Computed values

Na2LiIrO4 (P2/m, #10) by r²SCAN → mean Ir spin magnetic moment including the spin polarization it induces 2 μB
PdCuAu4 (C2/m, #12) by r²SCAN (remark: elastically unstable) → single-crystal elastic constant C11 231 GPa, single-crystal elastic constant C12 119 GPa, single-crystal elastic constant C13 132 GPa, single-crystal elastic constant C22 230 GPa, single-crystal elastic constant C23 108 GPa, single-crystal elastic constant C33 237 GPa
CsKNi(CN)4 (C2/c, #15) by r²SCAN → single-crystal elastic constant C44 12.2 GPa, single-crystal elastic constant C55 4.2 GPa, single-crystal elastic constant C66 1.8 GPa, single-crystal elastic constant C15 2.7 GPa, single-crystal elastic constant C25 0.8 GPa, single-crystal elastic constant C35 -2.7 GPa
Ca5Ge5Si2 (C2/m, #12) by r²SCAN → 4s orbital population per Ge atom (occupied states) 1.6, occupied Ge 4s band center relative to the Fermi level -8.20 eV, 4p orbital population per Ge atom (occupied states) 3.4, occupied Ge 4p band center relative to the Fermi level -2.33 eV, 3p orbital population per Si atom (occupied states) 3.2, occupied Si 3p band center relative to the Fermi level -3.42 eV